compound & symmetry & system & functional & remark & result & measured \\
\hline
MgCuIn & F-43m & - & DFT (PBEsol) & without LO-TO splitting & highest Γ-point phonon frequency 225 cm-1 & - \\
LiAg$_3$I$_4$ & I-42m & under biaxial strain of +1% in the (001) plane & PBEsol+D3 & - & volume 32.7 Å³/atom & - \\
h-boron nitride & - & - & GW (G0W0 from r²SCAN) & - & calculated energy band gap 6.05 eV & band gap 6.4 eV (hexagonal, approximate) \\
YAu2Sn & I4/mmm & - & HSE06 hybrid DFT & - & E$_{form}$ -0.71 eV/atom & - \\
V$_3$Mn$_2$Fe & P4/mmm & - & r2SCAN meta-GGA & doubtful & N(E) within ~0.2 eV of E$_F$ 0.522 states/eV per atom; spin polarization around the Fermi energy 25.87 %; Hill shear modulus 88.77 GPa; VRH-averaged elastic modulus E 206.2 GPa; second-order elastic constant C$_{11}$ 203.9 GPa; second-order elastic constant C$_{12}$ 52.45 GPa & - \\
SrGa$_6$ & P4/mmm & - & HSE06 hybrid DFT & - & calculated energy band gap 0.00 eV & - \\
TiMo$_3$S$_4$Te$_4$ & P3m1 & +0.5% [11-20] uniaxial strain & HSE06+D3(BJ) & - & N(E) within ~0.4 eV of E$_F$ 0.186 states/eV per atom; strain energy per atom 0.139 meV atom⁻¹; σ$_{uniaxial}$ (tensile > 0) 0.627 GPa & - \\
K$_2$SnWO$_6$ & Fm-3m & - & DFT-LDA & - & E$_{form}$ -2.35 eV/atom & - \\